DFT (LDA) predicts that monoclinic HfMoO5 (Pm) has a harmonic mean of the directional hole effective masses of 1.990 mₑ.